Relaxed structures from a DFT study of interstitial O near the interface of amorphous HfO2 on amorphous InGaZnO4

They can include metastable forms and reference structures, such as a clean host or a free molecule. Learned potentials proposed many of the starting structures, and made any amorphous part.

A periodic cell (Ga20Hf40In20O161Zn20, charge -2), relaxed in r2SCAN:
261
Lattice="11 0 0 0 11 0 0 0 26.3517" pbc="T T T"
O 8.005 1.112 0.04
O 6.072 8.422 0.054
In 1.724 9.31 0.215
O 5.254 0.112 0.516
O 4.355 5.748 0.482
Ga 0.873 4.307 0.667
O 3.441 8.284 0.715
In 9.712 2.071 0.915
O 10.404 5.598 0.887
Zn 5.248 2.043 1.006
O 0.184 7.981 1.105
Zn 7.007 7.453 1.479
O 7.663 9.785 1.492
O 7.224 5.39 1.598
In 4.892 9.563 1.821
In 9.72 9.561 1.845
In 1.939 1.015 1.933
O 0.793 10.275 1.879
Zn 7.298 0.615 1.999
O 0.725 2.788 1.954
O 1.829 5.327 1.979
O 3.683 2.148 2.235
Ga 9.007 5.494 2.228
In 3.618 6.625 2.245
O 8.776 7.436 2.304
O 6.616 2.408 2.417
Ga 0.625 6.741 2.416
O 9.292 0.813 2.639
O 9.237 3.647 2.649
O 5.408 7.726 2.748
Zn 6.168 4.237 2.761
Zn 2.972 3.792 2.868
O 3.249 10.417 2.881
O 1.95 7.788 3.133
O 5.893 10.854 3.382
O 4.532 4.887 3.459
O 10.462 5.921 3.636
Ga 1.632 9.593 3.57
Zn 4.284 0.924 3.735
Zn 8.114 2.474 3.847
In 0.12 3.84 3.772
O 10.332 9.292 3.923
O 1.239 0.637 4.096
O 7.673 5.981 4.516
In 9.134 7.601 4.5
In 10.2 0.386 4.578
O 2.014 4.009 4.563
In 5.818 7.195 4.725
Ga 6.867 10.393 4.839
O 3.694 6.844 4.919
O 7.31 8.66 4.998
O 6.789 3.258 5.092
O 8.18 0.705 5.221
O 10.221 2.647 5.195
O 3.739 1.737 5.394
O 2.056 9.434 5.431
In 3.661 4.825 5.54
Ga 7.26 4.823 5.889
In 2.015 0.646 6.087
Zn 5.413 2.191 6.081
Ga 3.008 8.021 6.114
O 5.965 0.116 6.298
O 5.64 5.636 6.309
O 9.922 7.527 6.461
O 10.965 10.755 6.476
O 4.749 8.508 6.702
Zn 0.396 8.808 6.755
Ga 10.621 3.077 6.942
Ga 7.708 1.016 7.077
O 0.056 4.791 7.431
O 8.314 4.933 7.405
O 1.821 7.432 7.371
Ga 4.865 10.184 7.459
O 0.99 1.95 7.605
O 3.273 4.505 7.558
Ga 9.744 6.127 7.594
O 6.433 2.27 7.721
Zn 5.553 7 7.715
O 3.12 10.744 7.707
O 9.165 2.205 7.754
O 8.432 10.606 8.019
Zn 1.73 5.622 8.086
In 10.373 0.396 8.399
O 7.165 7.333 8.691
O 0.587 9.554 8.813
In 7.765 3.498 8.929
O 5.726 10.484 9.02
Zn 1.996 2.323 9.178
O 4.446 6.497 9.211
Ga 4.176 4.581 9.254
O 10.203 6.706 9.332
In 7.503 9.264 9.276
Ga 2.357 10.051 9.277
Zn 5.438 1.424 9.488
O 3.898 2.738 9.598
O 6.06 4.549 9.984
O 2.35 5.428 10.086
Ga 10.852 8.372 10.054
O 3.602 8.97 10.072
O 2.107 0.529 10.284
O 10.07 0.945 10.338
O 7.116 2.016 10.29
Ga 3.095 7.176 10.519
O 8.935 4.019 10.639
In 6.257 6.668 10.557
O 9.236 9.083 10.582
Ga 9.546 5.749 10.8
O 1.306 2.83 10.941
O 1.343 7.938 11.045
O 6.411 8.805 11.075
Ga 4.865 9.867 11.221
O 4.941 0.704 11.324
In 8.338 0.768 11.373
Zn 0.604 0.667 11.538
In 3.309 1.919 11.649
Ga 1.628 4.487 11.643
O 8.11 6.524 11.62
Zn 6.773 3.449 11.691
O 4.462 6.787 11.826
O 10.942 5.313 11.909
O 3.382 4 12.226
In 8.53 8.524 12.532
O 0.236 9.974 12.527
In 9.84 3.32 12.552
O 7.891 2.255 12.886
Ga 4.385 5.332 12.902
O 4.235 9.512 12.937
O 7.773 10.536 12.883
Ga 1.025 8.369 12.952
O 10.691 1.539 13.075
O 6.123 4.61 13.127
O 2.514 1.125 13.398
O 1.985 6.768 13.404
O 10.339 7.575 13.397
O 0.978 3.946 13.618
Zn 7.625 5.886 13.79
Zn 5.584 8.534 13.78
O 7.225 7.726 13.896
O 9.227 4.744 13.973
Zn 10.282 10.754 13.953
Hf 0.17 5.823 14.16
Zn 3.205 10.465 14.252
Hf 7.19 0.96 14.514
Hf 1.264 2.17 14.598
O 4.232 5.57 14.741
O 5.387 2.181 14.803
O 1.831 8.945 14.754
O 8.787 10.863 15.203
Hf 5.559 4.14 15.323
Hf 3.015 7.26 15.258
O 0.494 0.35 15.523
O 4.736 8.313 15.511
O 10.513 2.729 15.563
O 1.6 5.835 15.725
O 5.95 10.849 15.737
O 8.016 2.313 15.757
O 7.153 5.184 15.835
O 10.157 5.954 15.961
O 2.507 2.676 16.066
Hf 9.134 4.212 16.099
O 3.151 10.914 16.162
Hf 9.7 1.12 16.479
Hf 4.5 1.362 16.564
Hf 1.276 9.786 16.75
O 7.637 7.865 16.881
Hf 6.024 9.11 17.009
O 4.974 3.589 17.074
O 2.465 7.833 17.142
O 10.882 8.188 17.169
O 10.972 4.132 17.511
Hf 0.696 6.327 17.462
O 10.264 10.522 17.671
O 8.408 4.563 17.924
Hf 1.79 3.212 17.952
O 5.268 7.422 17.993
O 5.879 1.354 18.05
Hf 6.992 6.136 18.051
Hf 9.088 8.694 18.118
O 9.278 1.92 18.268
O 7.548 10.053 18.267
O 0.951 1.465 18.541
O 3.446 2.079 18.463
O 2.171 5.226 18.537
O 2.127 10.024 18.493
O 4.931 9.911 18.585
Hf 3.582 8.342 19.01
Hf 5.274 3.091 19.146
Hf 9.847 3.7 19.224
O 5.907 5.033 19.284
O 10.58 5.905 19.34
O 8.275 7.129 19.256
Hf 10.081 0.397 19.592
Hf 6.39 0.172 19.725
O 1.705 7.58 19.728
Hf 2.634 0.618 19.786
O 10.127 9.15 19.852
O 0.981 3.57 19.954
O 6.898 2.396 20.206
O 4.662 1.171 20.465
O 8.569 4.648 20.462
Hf 1.277 5.573 20.468
O 8.295 0.018 20.649
O 3.107 9.764 20.649
O 0.741 0.088 20.726
O 9.914 2.164 20.665
O 4.344 7.465 20.685
O 4.287 3.778 20.818
Hf 9.309 6.428 21.043
Hf 0.893 9.01 20.994
O 2.392 1.927 21.44
O 6.099 9.871 21.427
Hf 7.505 3.531 21.73
Hf 4.593 5.648 21.655
O 0.147 7.128 21.745
Hf 0.528 2.51 21.809
O 10.868 4.59 21.831
O 8.033 7.768 21.857
O 2.522 5.86 22.027
O 6.478 5.248 22.175
Hf 4.201 2.249 22.343
Hf 4.276 9.168 22.283
Hf 8.054 9.736 22.265
O 10.153 9.538 22.535
O 2.17 8.626 22.625
O 4.141 0.154 22.875
O 6.238 2.428 22.951
O 8.9 2.752 23.022
O 8.787 5.594 22.958
O 5.088 7.37 23.15
O 4.153 4.232 23.255
O 0.651 0.843 23.458
Hf 1.526 6.943 23.452
O 0.8 3.345 23.644
Hf 7.186 6.775 23.583
O 8.595 0.128 23.938
Hf 9.97 4.29 24
O 7.277 8.839 24.015
Hf 10.486 10.422 24.303
O 3.391 2.043 24.365
Hf 7.526 1.946 24.488
O 6.208 0.344 24.624
O 0.016 6.03 24.553
O 3.984 9.238 24.559
O 2.919 6.322 24.732
Hf 4.226 0.198 24.914
O 5.848 5.801 24.891
O 0.636 8.609 24.866
Hf 1.332 1.965 25.04
O 8.315 3.705 25.239
Hf 4.06 4.32 25.228
O 8.315 6.66 25.376
Hf 4.544 7.386 25.371
Hf 7.346 10.005 25.738
O 5.624 3.144 25.841
Hf 10.108 7.269 25.845
O 10.763 3.299 25.86
O 9.356 9.304 25.877
O 10.914 0.719 25.963
O 2.336 3.626 26.093
Zn 7.015 4.805 26.109
O 2.485 0.326 26.171

A periodic cell (Ga20Hf40In20O161Zn20, charge -2), relaxed in r2SCAN:
261
Lattice="11 0 0 0 11 0 0 0 26.3517" pbc="T T T"
O 7.904 1.026 0.082
O 6.092 8.462 0.06
In 1.829 9.352 0.141
O 4.386 5.774 0.503
O 5.106 0.18 0.589
Ga 0.926 4.393 0.705
In 9.533 2.238 0.855
O 10.438 5.665 0.928
O 3.447 8.248 0.921
Zn 5.215 2.115 1.009
O 0.308 7.998 1.047
Zn 7.032 7.585 1.588
O 7.652 9.775 1.566
O 7.219 5.491 1.651
In 9.755 9.633 1.821
O 0.806 10.304 1.829
In 1.903 1.077 1.949
In 4.844 9.61 1.893
Zn 7.268 0.628 2.025
O 0.796 2.901 1.996
O 1.874 5.397 2.01
Ga 9.02 5.554 2.226
O 3.678 2.196 2.26
In 3.653 6.635 2.34
O 8.851 7.501 2.302
O 6.641 2.475 2.356
Ga 0.643 6.795 2.422
O 9.268 0.914 2.633
O 9.237 3.706 2.631
Zn 6.18 4.282 2.77
O 5.445 7.787 2.819
Zn 2.928 3.813 2.898
O 3.214 10.47 2.94
O 1.903 7.815 3.261
O 5.878 10.918 3.409
O 4.533 4.875 3.478
O 10.468 5.961 3.647
Ga 1.588 9.628 3.574
Zn 4.251 0.981 3.747
Zn 8.127 2.502 3.809
In 0.112 3.891 3.787
O 10.356 9.359 3.913
O 1.216 0.68 4.105
O 7.699 6.026 4.544
In 9.174 7.645 4.497
In 10.188 0.441 4.58
O 1.999 4.048 4.609
In 5.854 7.231 4.782
Ga 6.871 10.415 4.837
O 3.725 6.839 4.904
O 7.351 8.698 5.019
O 6.809 3.264 5.079
O 8.181 0.714 5.236
O 10.194 2.688 5.193
O 3.736 1.777 5.426
In 3.685 4.813 5.544
O 2.05 9.473 5.455
Ga 7.284 4.829 5.879
In 2.016 0.657 6.091
Zn 5.438 2.192 6.068
Ga 2.995 8.023 6.063
O 5.969 0.114 6.308
O 5.656 5.621 6.315
O 9.935 7.552 6.468
O 10.951 10.784 6.489
O 4.754 8.49 6.68
Zn 0.408 8.835 6.751
Ga 10.617 3.087 6.939
Ga 7.729 1.005 7.082
O 0.076 4.796 7.416
O 8.344 4.913 7.392
O 1.843 7.433 7.356
Ga 4.869 10.163 7.444
O 0.985 1.958 7.605
O 3.292 4.496 7.562
Ga 9.763 6.125 7.567
O 6.445 2.253 7.721
Zn 5.53 6.981 7.72
O 3.138 10.748 7.712
O 9.179 2.193 7.764
Zn 1.754 5.622 8.061
O 8.445 10.614 8.059
In 10.388 0.411 8.43
O 7.173 7.275 8.669
O 0.592 9.547 8.809
In 7.766 3.483 8.921
O 5.738 10.42 9.015
Zn 1.986 2.306 9.172
O 4.471 6.46 9.227
In 7.531 9.2 9.231
Ga 4.182 4.54 9.254
O 10.236 6.69 9.309
Ga 2.374 10.011 9.256
Zn 5.465 1.381 9.442
O 3.904 2.68 9.559
O 6.063 4.489 9.985
Ga 10.868 8.351 10.039
O 3.618 8.922 10.043
O 2.382 5.38 10.085
O 2.098 0.482 10.272
O 7.13 1.976 10.283
O 10.064 0.929 10.397
O 9.024 3.961 10.548
Ga 3.123 7.132 10.527
In 6.289 6.603 10.55
O 9.243 9.043 10.566
Ga 9.606 5.692 10.751
O 1.296 2.778 10.943
O 1.362 7.898 11.023
O 6.47 8.761 11.059
Ga 4.909 9.811 11.162
O 5 0.649 11.298
In 8.28 0.651 11.346
Zn 0.61 0.561 11.561
In 3.341 1.843 11.57
Ga 1.677 4.43 11.641
O 8.153 6.427 11.579
Zn 6.709 3.328 11.714
O 4.5 6.726 11.831
O 10.976 5.229 11.876
O 3.442 3.91 12.171
In 9.862 3.205 12.405
In 8.539 8.425 12.506
O 0.209 9.886 12.52
O 7.878 2.145 12.873
Ga 4.413 5.247 12.885
Ga 1.022 8.268 12.922
O 4.287 9.408 12.863
O 7.925 10.463 12.957
O 6.132 4.527 13.122
O 10.699 1.489 13.156
O 2.551 0.96 13.273
O 1.992 6.644 13.349
O 10.341 7.465 13.349
O 1.068 3.85 13.572
Zn 7.72 5.736 13.733
Zn 5.565 8.335 13.706
O 7.232 7.58 13.833
O 9.332 4.543 13.937
Zn 10.235 10.645 13.946
Hf 0.156 5.7 14.098
Zn 3.225 10.304 14.154
Hf 1.349 2.053 14.449
Hf 7.31 0.919 14.568
O 4.21 5.514 14.711
O 1.828 8.823 14.664
O 5.54 2.22 15.044
Hf 2.968 7.158 15.25
O 8.851 10.812 15.307
Hf 5.573 4.195 15.423
O 0.553 0.24 15.468
O 4.727 8.196 15.458
O 8.314 2.274 15.705
O 7.288 5.093 15.663
O 1.519 5.758 15.692
O 5.98 10.782 15.663
O 2.779 2.569 15.822
O 10.993 2.704 15.901
O 10.068 5.907 15.88
O 3.161 10.743 16.038
Hf 9.112 4.157 16.196
Hf 9.873 1.079 16.527
Hf 4.46 1.173 16.521
Hf 1.273 9.667 16.695
O 7.58 7.793 16.883
Hf 6.003 9.051 16.926
O 2.437 7.864 17.106
O 10.776 8.178 17.079
O 5.296 4.311 17.336
Hf 0.443 6.265 17.401
Hf 1.646 3.201 17.47
O 10.737 4.198 17.648
O 10.337 10.513 17.723
O 5.831 1.547 17.954
O 8.269 4.52 17.986
O 5.21 7.459 18.044
Hf 6.828 6.047 18.136
Hf 9.014 8.665 18.104
O 3.401 2.205 18.242
O 1.946 5.073 18.192
O 7.516 10.061 18.197
O 9.3 1.857 18.302
O 4.877 10.054 18.37
O 2.082 10.183 18.387
O 0.94 1.795 18.676
Hf 3.59 8.454 18.985
Hf 5.146 3.221 19.158
O 8.218 7.119 19.227
Hf 9.758 3.659 19.371
O 10.645 6.066 19.351
Hf 6.401 0.318 19.608
Hf 10.016 0.352 19.628
Hf 2.627 0.75 19.674
O 6.052 5.151 19.692
O 1.796 7.651 19.709
O 10.12 9.088 19.853
O 6.971 2.382 20.015
O 3.459 4.742 20.012
Hf 1.626 5.596 20.246
O 4.598 1.206 20.325
O 3.088 9.87 20.545
O 8.267 0.002 20.574
O 0.487 3.97 20.649
O 0.748 0.148 20.719
O 8.684 4.668 20.699
O 4.391 7.603 20.718
O 9.869 2.063 20.777
Hf 9.318 6.6 20.981
Hf 0.918 9.028 20.996
O 5.122 3.527 21.2
O 2.43 2.077 21.318
O 6.083 10.017 21.361
Hf 4.531 5.553 21.499
Hf 7.162 3.611 21.654
O 0.168 7.144 21.774
O 7.961 7.88 21.797
Hf 0.525 2.234 21.852
O 2.521 5.977 22.044
Hf 4.321 9.197 22.141
O 6.457 5.435 22.305
Hf 8.013 9.817 22.263
Hf 4.195 2.155 22.414
O 10.121 9.677 22.492
O 2.198 8.709 22.592
O 4.095 0.095 22.941
O 6.19 2.222 22.974
O 8.995 5.835 22.955
O 8.532 3.116 23.184
O 4.042 4.23 23.208
Hf 1.536 7.018 23.448
O 5.163 7.821 23.416
O 0.735 0.828 23.48
O 0.355 3.388 23.494
Hf 7.235 6.846 23.599
O 8.574 0.268 23.921
O 7.559 8.854 24.086
O 3.292 2.054 24.338
Hf 9.689 4.42 24.28
Hf 10.436 10.475 24.32
Hf 7.385 1.959 24.564
O 0.103 6.041 24.612
O 6.131 0.233 24.675
O 2.959 6.368 24.721
O 0.583 8.672 24.822
O 5.844 5.874 24.884
Hf 4.12 0.236 25.003
Hf 1.231 2.093 25.044
O 3.542 9.337 25.025
Hf 4.05 4.417 25.172
O 8.442 6.389 25.366
Hf 4.508 7.468 25.468
O 8.316 3.559 25.657
O 5.595 3.124 25.751
Hf 10.17 7.308 25.846
Hf 7.35 10.014 25.789
O 10.755 0.883 25.881
O 10.795 3.425 25.921
O 9.38 9.342 25.948
O 2.32 3.732 26.01
O 2.337 0.554 26.213
Zn 6.947 4.891 26.168

A periodic cell (Ga20Hf40In20O161Zn20, charge -1, net moment 1 μB), relaxed in r2SCAN:
261
Lattice="11 0 0 0 11 0 0 0 26.3517" pbc="T T T"
O 7.892 1.034 0.077
O 6.057 8.426 0.107
In 1.727 9.324 0.231
O 5.16 0.123 0.518
O 4.379 5.737 0.464
Ga 0.886 4.358 0.709
O 3.435 8.284 0.714
In 9.537 2.198 0.868
O 10.409 5.633 0.932
Zn 5.231 2.064 0.99
O 0.201 7.991 1.114
Zn 6.979 7.502 1.58
O 7.637 9.778 1.558
O 7.191 5.436 1.661
In 4.84 9.579 1.841
In 1.887 1.056 1.915
In 9.704 9.578 1.853
O 0.744 10.312 1.858
O 0.751 2.856 1.981
O 1.848 5.371 2
Zn 7.266 0.615 2.052
O 3.659 2.172 2.212
Ga 8.991 5.529 2.244
In 3.627 6.624 2.225
O 8.78 7.465 2.324
O 6.612 2.442 2.368
Ga 0.629 6.771 2.454
O 9.222 3.685 2.641
O 9.25 0.897 2.652
Zn 6.168 4.242 2.835
O 5.369 7.756 2.794
Zn 2.946 3.794 2.897
O 3.199 10.454 2.864
O 1.955 7.828 3.145
O 5.851 10.877 3.402
O 4.511 4.892 3.477
Ga 1.599 9.623 3.578
Zn 4.235 0.956 3.717
O 10.458 5.945 3.663
Zn 8.127 2.471 3.826
In 0.099 3.859 3.784
O 10.325 9.316 3.93
O 1.217 0.644 4.101
O 7.659 5.994 4.532
In 9.12 7.619 4.518
In 10.182 0.406 4.586
O 1.989 4.004 4.592
In 5.788 7.188 4.76
Ga 6.836 10.387 4.844
O 3.667 6.825 4.949
O 7.286 8.659 5.006
O 6.785 3.256 5.06
O 8.164 0.68 5.236
O 10.188 2.659 5.195
O 3.733 1.748 5.399
O 2.046 9.443 5.442
In 3.644 4.807 5.556
Ga 7.26 4.812 5.886
In 2.01 0.643 6.088
Zn 5.426 2.17 6.065
Ga 2.983 8.016 6.121
O 5.959 0.094 6.326
O 5.632 5.602 6.323
O 9.905 7.538 6.477
O 10.948 10.765 6.493
O 4.742 8.474 6.715
Zn 0.378 8.82 6.762
Ga 10.617 3.076 6.939
Ga 7.724 0.988 7.082
O 0.061 4.787 7.429
O 8.328 4.904 7.392
O 1.809 7.445 7.4
Ga 4.861 10.148 7.468
O 0.985 1.947 7.601
O 3.265 4.505 7.58
Ga 9.746 6.116 7.584
O 6.446 2.249 7.713
Zn 5.54 6.965 7.727
O 3.126 10.735 7.703
O 9.176 2.182 7.76
Zn 1.729 5.625 8.095
O 8.441 10.605 8.07
In 10.384 0.408 8.434
O 7.184 7.269 8.68
O 0.573 9.548 8.826
In 7.78 3.474 8.922
O 5.729 10.413 9.042
Zn 2 2.296 9.162
Ga 2.356 10.003 9.248
Ga 4.181 4.537 9.263
O 4.492 6.446 9.255
O 10.236 6.691 9.323
In 7.541 9.193 9.252
Zn 5.485 1.396 9.438
O 3.915 2.679 9.546
O 6.077 4.477 10.004
O 3.62 8.907 9.991
O 2.382 5.398 10.107
Ga 10.872 8.351 10.066
O 2.124 0.477 10.272
O 7.159 1.964 10.278
O 10.08 0.938 10.399
Ga 3.133 7.142 10.539
O 9.011 3.973 10.571
In 6.31 6.592 10.555
O 9.247 9.045 10.595
Ga 9.608 5.7 10.769
O 1.322 2.773 10.94
O 1.371 7.907 11.052
O 6.463 8.764 11.077
Ga 4.903 9.842 11.091
O 5.032 0.671 11.296
In 8.303 0.65 11.355
Zn 0.63 0.598 11.556
In 3.365 1.844 11.563
Ga 1.681 4.425 11.648
O 8.162 6.439 11.609
Zn 6.74 3.334 11.707
O 10.975 5.23 11.894
O 4.522 6.74 11.872
O 3.468 3.916 12.148
In 9.855 3.228 12.434
In 8.55 8.442 12.545
O 0.242 9.926 12.531
O 4.213 9.408 12.766
O 7.911 2.162 12.877
Ga 4.442 5.226 12.889
Ga 1.031 8.306 12.944
O 8.007 10.489 12.998
O 6.17 4.534 13.135
O 10.742 1.533 13.17
O 2.603 0.99 13.29
O 1.985 6.668 13.401
O 10.355 7.485 13.363
Zn 5.491 8.242 13.484
O 1.117 3.894 13.571
Zn 7.744 5.776 13.736
O 7.191 7.606 13.837
O 9.356 4.58 13.975
Zn 10.274 10.689 13.953
Hf 0.175 5.718 14.122
Zn 3.253 10.306 14.132
Hf 1.399 2.095 14.442
Hf 7.393 0.951 14.603
O 4.228 5.504 14.715
O 1.83 8.843 14.695
O 5.625 2.252 15.036
Hf 2.953 7.13 15.247
O 4.691 8.198 15.311
Hf 5.641 4.226 15.407
O 8.941 10.854 15.356
O 0.648 0.294 15.471
O 8.396 2.329 15.711
O 7.325 5.177 15.695
O 6.058 10.811 15.68
O 2.846 2.603 15.806
O 1.568 5.685 15.761
O 0.068 2.763 15.917
O 10.126 5.983 15.91
O 3.302 10.725 16.027
Hf 9.166 4.219 16.221
Hf 4.499 1.245 16.488
Hf 9.975 1.124 16.556
Hf 1.315 9.723 16.702
Hf 5.856 9.012 16.752
O 7.536 8.026 16.909
O 2.403 7.856 17.104
O 10.8 8.243 17.102
O 5.339 4.273 17.324
Hf 0.529 6.371 17.434
Hf 1.72 3.299 17.451
O 10.832 4.29 17.655
O 10.529 10.59 17.771
O 5.115 7.391 17.903
O 5.83 1.486 17.972
O 8.303 4.575 17.993
Hf 6.804 6.09 18.136
Hf 9.053 8.741 18.125
O 3.451 2.241 18.214
O 9.352 1.942 18.288
O 2.037 5.162 18.347
O 2.266 10.234 18.341
O 5.114 9.925 18.461
O 7.975 10.396 18.487
O 1.029 1.936 18.66
Hf 3.592 8.476 18.989
Hf 5.169 3.199 19.125
O 8.197 7.164 19.19
O 10.631 6.09 19.349
Hf 9.813 3.729 19.359
Hf 9.765 0.366 19.631
Hf 6.369 0.283 19.688
Hf 2.593 0.806 19.665
O 6.001 5.254 19.684
O 1.74 7.717 19.684
O 10.053 9.049 19.921
O 6.929 2.4 20.002
O 3.417 4.661 19.979
O 4.567 1.239 20.321
Hf 1.531 5.684 20.346
O 0.634 0.163 20.633
O 3.043 9.897 20.593
O 9.821 2.111 20.736
O 0.459 4.018 20.719
O 8.664 4.696 20.669
O 4.334 7.612 20.657
O 8.164 0.139 20.859
Hf 9.299 6.63 20.956
Hf 0.869 9.082 21.004
O 5.034 3.622 21.148
O 2.377 2.092 21.33
O 6.01 9.959 21.428
Hf 7.194 3.573 21.635
Hf 4.638 5.715 21.576
O 0.201 7.054 21.738
Hf 0.469 2.207 21.835
O 7.937 7.86 21.82
O 2.563 5.987 22.058
Hf 4.22 9.209 22.243
O 6.515 5.358 22.311
Hf 7.923 9.794 22.35
Hf 4.154 2.23 22.402
O 2.112 8.713 22.607
O 10.089 9.577 22.558
O 4.05 0.189 22.875
O 6.165 2.271 22.943
O 9.022 5.816 22.932
O 5.071 7.44 23.126
O 8.559 3.068 23.152
O 4.062 4.266 23.23
O 0.686 0.8 23.453
O 0.362 3.354 23.502
Hf 1.521 6.997 23.466
Hf 7.267 6.787 23.577
O 8.555 0.198 23.973
O 7.304 8.811 24.105
Hf 9.685 4.399 24.271
Hf 10.423 10.43 24.34
O 3.281 2.078 24.353
Hf 7.375 1.96 24.545
O 6.134 0.276 24.622
O 0.099 6.016 24.619
O 3.915 9.265 24.577
O 2.934 6.357 24.742
Hf 4.136 0.213 24.927
O 5.888 5.857 24.89
O 0.613 8.642 24.88
Hf 1.208 2.071 25.011
Hf 4.013 4.365 25.191
O 8.452 6.36 25.338
Hf 4.563 7.42 25.335
O 8.297 3.555 25.617
O 5.591 3.106 25.747
Hf 7.294 10.018 25.805
O 10.787 0.842 25.903
O 10.766 3.389 25.91
Hf 10.149 7.266 25.862
O 9.317 9.276 25.898
O 2.282 3.686 26.025
O 2.37 0.385 26.15
Zn 6.91 4.828 26.192
